1. alpha-Si3N4 [P31c], Ta_Si, at the 6c position, 4 × N at ⟨d⟩ = 1.74 Å, Δμ = 0 for every species exchanged, relative to its elemental phase: rev-vdW-DF2 with HSE06 band edges (remark: not checked against measurements) ΔHf (EF = E_VBM + Eg/2) 2.54 eV, thermodynamically stable charge state at EF = E_VBM + Eg/2 1 e
2. monoclinic ZrO2 [P2_1/c], C_Zr, each chemical potential set to the energy per atom of the pure element: r2SCAN with HSE06 band edges (remark: not checked against measurements) ΔHf (EF = E_VBM + Eg/2) 9.09 eV, thermodynamically stable charge state at EF = E_VBM + Eg/2 0.00 e